First-principles data

We ran transition-state theory on optB88-vdW//r²SCAN+rVV10 on dicarbonyl(methylcyclopentadienyl)(nitrosyl)molybdenum adsorbed on amorphous Al$_{2}$O$_{3}$ with 7.2 OH/nm² (lateral cell area 1.11 nm², under 10 Pa of gas) (remark: not checked against measurements; one patch of a glass that a learned potential made; the slab has a lower form) and found that its log₁₀ of the equilibrium fractional surface coverage of the undissociated molecule at 250 °C, reactions excluded is -3.6.
When Ti-doped polar orthorhombic HfO$_{2}$ (Pca2₁) with Ti on 6.25% of cation sites (film orientation (111), -3% biaxial strain, Hf$_{30}$Ti$_{2}$O$_{64}$ simulation cell, one quasi-random structure) is calculated with DFT (PBEsol) (remark: not checked against measurements), the computed bandgap energy (counting any defect levels) is 3.06 eV.
We ran DFT (r2SCAN) on Au on Hf's site in monoclinic HfO2 (P21/c) (net spin 1 μB at charge 0 and 0 μB at charge -1) (remark: one charge is never the lowest (negative U); the host also self-traps holes; such energies were too low in their lab check) and found that its E$_{abs}$ for hole photoemission to the valence band from q = 0 (vertical) is 1.71 eV.
When an O atom (bonded to 2 In and 1 Zn; to 3 In and 1 Zn without the defect; 3.14 Å from the defect) at interstitial H (charge -1; as H on metal; nearest metals Zn at 1.6 Å, In at 2.1 Å, Zn at 2.5 Å, Ga at 2.5 Å and Zn at 3.2 Å) in amorphous phase of In-Ga-Zn-O with 2:1:2 cation stoichiometry is calculated with HSE06 on r²SCAN geometries (remark: such values missed their lab check; a learned potential made the glass; usually not the lowest form at this charge; includes a lasting rearrangement of the glass), the C_Q(¹⁷O) is 4.68 MHz.
We ran r²SCAN on r²SCAN+rVV10 geometries on a surface Mo atom (bonded to 2 O and 10 Mo, and to N of the adsorbate; 1.0 Å below the adsorbate-free surface's top heavy atom) beside intact adsorbed HfCp(NMe2)3 on Mo(110), with half a layer of O in threefold hollows (2×1) (coverage 0.89 per nm²) (remark: at best metastable, as a reacted form is lower) and found that its Mo Bader charge (ground state) is 0.69 e and its Bader charge of Mo with the core hole (hole charge included) is 0.23 e.
When a single Pt dopant replacing a host atom 3.9 Å under the Pd(100) surface is calculated with BEEF-vdW on rescaled rev-vdW-DF2 geometries (remark: the same calculation in rev-vdW-DF2 missed its lab check on pure metals), the E$_{sub}$ (Pt replacing Pd, solid Pt and Pd as references) is -0.07 eV.
We ran DFT (PBEsol) on GaN (wurtzite), Mg content 16.7% and Si content 16.7% of cation sites (film orientation (0001), -2% biaxial strain, Ga$_{32}$Mg$_{8}$Si$_{8}$N$_{48}$ simulation cell, one quasi-random structure) (remark: not checked against measurements) and found that its k$_{t}$^2 is 1.1 %.
When gas-phase abstraction from Si(OCH$_{3}$)$_{4}$ by atomic hydrogen to form Si(OCH$_{2}$)(OCH$_{3}$)$_{3}$ and H$_{2}$ is calculated with transition-state theory with Eckart tunneling on ωB97M-V//ωB97X-D3(BJ), the log₁₀[k$_{∞}$(100 °C)/(cm³ molec⁻¹ s⁻¹)] is -14.3, the log₁₀[k$_{∞}$(200 °C)/(cm³ molec⁻¹ s⁻¹)] is -13.5, the log₁₀[k$_{∞}$(300 °C)/(cm³ molec⁻¹ s⁻¹)] is -13.0 and the log₁₀[k$_{∞}$(400 °C)/(cm³ molec⁻¹ s⁻¹)] is -12.5.